Simulation summary

Crystal, Case, Functional, Remark, Result
amorphous SiO₂ surface with 1.4 free OH/nm², "etch step (*O)3Si(OH) + HF(g) → (*O)3SiF + H2O(g) (HF replacing OH), scission of the 1.62 Å bond at the Si with starting Si-O bonds of 1.62, 1.64, 1.64 and 1.66 Å, in-plane cell area 1.45 nm²", transition-state theory on RPBE//r2SCAN+rVV10, "r2SCAN+rVV10 missed its lab check on barriers; one patch of a glass that a learned potential made; one site of one small amorphous model; other bonds change too; the surface is metastable, as it has a lower form", "log10 of the rate constant of crossing the barrier in s⁻¹ (from the adsorbed state, 25 °C) -8.9"
(111)-oriented silicon in which every top surface atom carries one H atom, "etch step (*Si)GeCl3 + HF(g) + H2O(g) → *SiH + GeCl3F(g) + H2O(g) (HF breaking the last Ge-Si back bond, with H2O as the proton's relay), simulation cell of 1.15 nm²", transition-state theory on HSE06-D3(BJ)//r2SCAN+rVV10, r2SCAN+rVV10 missed its lab check on barriers, "log10 of the rate constant of crossing the barrier in s⁻¹ (from the adsorbed state, 25 °C) -37.3; log10 of the rate constant of crossing the barrier in s⁻¹ (from the adsorbed state, 250 °C) -16.8; log10 of the rate constant of crossing the barrier in s⁻¹ (from the adsorbed state, 600 °C) -5.9"
β-Si3N4(0001) with 6.0 NH2 and 6.0 NH per nm², "etch step (*N)2SiF2 + HF(g) + H2O(g) → (*N)SiF3 + *NH + H2O(g) (HF breaking the Si-N back bond, with H2O as the proton's relay; once the site has reacted with 1 HF; the site also has a dative bond to *NH2), 1.50 nm² cell", transition-state theory on rev-vdW-DF2//r2SCAN+rVV10, r2SCAN+rVV10 missed its lab check on barriers; a higher saddle may lie on the way; a lower path may exist, "log10 of the rate constant of crossing the barrier in s⁻¹ (from the adsorbed state, 25 °C) -10.0; log10 of the rate constant of crossing the barrier in s⁻¹ (from the adsorbed state, 250 °C) -0.2; log10 of the rate constant of crossing the barrier in s⁻¹ (from the adsorbed state, 600 °C) 5.1"
"(001)-(2×1) surface of Ge, clean away from the reaction site", "reaction AlCl2* → AlCl* + Cl* (decomposition of an adsorbed fragment; the group's Cl moves to a surface Ge atom that is bonded to its site, and its Al atom bonds to a surface Ge atom that is two bonds from its site) at neighbouring atoms of two dimers in one row (Ge-AlCl2 and Ge-Cl), A = 2.56 nm² per surface cell", transition-state theory on r2SCAN+rVV10, "this method missed its lab check on barriers; a higher saddle may lie on the way; a state with two lone dangling bonds may have a lower, spin-polarized form; the surface rearranged as it relaxed", log10 of the rate constant of crossing the barrier in s⁻¹ (300 °C) 2.3; log10 of the rate constant of crossing the barrier in s⁻¹ (400 °C) 3.8; log10 of the rate constant of crossing the barrier in s⁻¹ (500 °C) 4.9